{"formula": "otherwise clean Si(111)-2×2 with adatoms", "case": "loss peak (mostly the Ge-H stretch of GeH bonded to three Si) in the infrared difference spectrum (after less before, reacting groups only, field normal to the surface, 20 cm-1 line width) of the step Cl* + H* → HCl(g) (at an adatom and the nearest rest atom (Si-Cl and Ge-H)), in-plane cell area of 1.5 nm²", "xc": "r²SCAN+rVV10", "remark": "not checked against measurements; the product may have lower forms", "infrared intensity lost (per cell, as that of one line of the same height) [km/mol]": 11}
{"formula": "the product complex of the gas-phase protolysis Al(CH3CH(CH3)O)(CH3)2 + CH3CH2OH → Al(CH3CH2O)(CH3)2 + CH3CH(CH3)OH", "case": "singlet", "xc": "r²SCAN-D4//ωB97X-D3(BJ)", "remark": "not checked against measurements", "enthalpy at 298 K relative to the separated reactants [kJ/mol]": -91.2}
{"formula": "alpha-quartz SiO2", "sg": "P3221", "case": "Li on Si's site", "xc": "DD-RSH-CAM", "remark": "this charge state isn't settled", "displacement of the Li atom from the lattice site (charge -1) [Å]": 0.33}
{"formula": "HfC", "sg": "Fm-3m", "case": "Mo migration by the vacancy mechanism, on Hf's site, paired with a vacancy of Hf, rich limits set by the pure elements or spontaneous vacancies, ignoring other compounds", "xc": "RPBE on r²SCAN geometries", "remark": "the same calculation in r2SCAN missed its lab check; a lower path may be missing; diffusion in real samples may be far faster", "activation energy of diffusion with equilibrium vacancies (Hf-rich) [eV]": 12.01, "activation energy of diffusion with equilibrium vacancies (C-rich) [eV]": 10.89}
{"formula": "amorphous In-Zn oxide (In:Zn = 1:3)", "case": "O atom (of a hydroxyl; neighbours Zn at 1.97 Å (which has 4 O), Zn at 2.07 Å (4 O), In at 2.27 Å (5 O); H at 0.969 Å; 0.97 Å from the defect) at interstitial H (charge +1; as a hydroxyl; nearest metals Zn at 2.4 Å, Zn at 2.5 Å, Zn at 2.7 Å, In at 2.8 Å and Zn at 3.0 Å)", "xc": "LAK with a full core hole on r²SCAN geometries", "remark": "such values missed their lab check; a learned potential made the glass", "shift of the onset of the O K-edge absorption (relative to the same atom without the defect) [eV]": 1.48, "shift of the centroid of the O K-edge absorption (relative to the same atom without the defect) [eV]": 0.95}
{"formula": "bare Pt(111) substrate", "case": "ordered monolayer of the alcohol C8H18O (R-OH → RO* + ½ H2, R = octyl), 3.75 × 10¹⁴ molecules/cm², 1 per cell", "xc": "r²SCAN+rVV10 on rev-vdW-DF2 geometries", "remark": "this kind of calculation missed its lab check; such changes were mostly too negative", "change in work function on coating [eV]": -1.01}
{"formula": "NiSi", "sg": "Pnma, No. 62", "case": "As_Si + H_i defect complex, MnP-type, 96 sites, 5.14 Å separation, no host atom shared as a neighbour, H surrounded by 3 Ni and 2 Si", "xc": "PBEsol on rescaled r²SCAN geometries", "remark": "not checked against measurements", "binding energy (positive if they attract) [eV]": -0.015}
{"formula": "hydroxylated α-Al₂O₃(11̄02) (4.1 terminal OH/nm², 4.1 bridging OH/nm²)", "case": "band of the symmetric Si-C stretch of CH3 bonded to Si (one mode per cell) at the reacting site after the step O-H* + SiMe3(NMe2) → O-SiMe3* + HNMe2, in-plane cell area of 1.2 nm²", "xc": "GGA-PBEsol", "remark": "such values missed their lab check in r2SCAN+rVV10; the product may have lower forms", "harmonic wavenumber [cm-1]": 619}
{"formula": "an extra Au atom in amorphous Si3N4", "case": "mean over cells' lowest sites", "xc": "HSE06 on r²SCAN geometries", "remark": "not checked against measurements; a learned potential made the glass; the guest binds to a flaw of the glass in some cells; charge or spin leaves the guest in some cells", "transition level above valence band (+2/+1) [eV]": 0.22}
{"formula": "interstitial Si near the interface of Si4O5N2 on Si(001)", "case": "0.3 Å into the amorphous Si4O5N2 from interface 1, bonded to 1 N + 3 Si at charge +2, bonded to 1 O + 2 Si at charge -2", "xc": "TASK", "remark": "one site in one model; one charge is only metastable; includes a wider rearrangement of the stack; the defect moves or rebonds away from this site; a charge may be bound only by the small cell; the same calculation in HSE06 missed its lab check", "transition level above valence band of Si (-1/-2) [eV]": 1.78}
{"formula": "amorphous In-Ga oxide (In:Ga = 1:5)", "case": "In atom (neighbours O at 2.05, 2.07, 2.10, 2.16 and 2.18 Å; nearest metal Ga at 2.99 Å; 4.82 Å from the defect) at an O vacancy (charge +1; the missing O was bonded to 3 Ga; nearest metals Ga at 1.9 Å, Ga at 2.0 Å, Ga at 2.4 Å, Ga at 2.9 Å and In at 3.7 Å)", "xc": "r2SCAN meta-GGA", "remark": "not checked against measurements; a learned potential made the glass; this method's Ga and In couplings were 30 to 70% too small in two measured radicals; the isotropic part lacks core polarization; this form is never the stable one in HSE06", "isotropic ¹¹⁵In hyperfine coupling [MHz]": 50.9, "principal ¹¹⁵In hyperfine value (smallest in size) [MHz]": 48.2, "principal ¹¹⁵In hyperfine value (middle in size) [MHz]": 48.6, "principal ¹¹⁵In hyperfine value (largest in size) [MHz]": 55.8}
{"formula": "antiferrodistortive SrTiO₃", "case": "Mg–H defect pair (Mg_Ti–Hᵢ), charge 0, spin 1/2, about C1 symmetry, nucleus: O with 1 Ti at 2.02 Å, 1 Mg at 2.05 Å and 3 Sr at 2.77 to 2.81 Å, with the most spin", "xc": "HSE06 hybrid DFT", "remark": "this charge is never the stable one; some of the distortion may be the host's own", "principal ¹⁷O hyperfine value (smallest in size) [MHz]": 72.8, "principal ¹⁷O hyperfine value (middle in size) [MHz]": 73.8, "principal ¹⁷O hyperfine value (largest in size) [MHz]": -263, "core-polarization part of the isotropic ¹⁷O hyperfine coupling [MHz]": 96.0}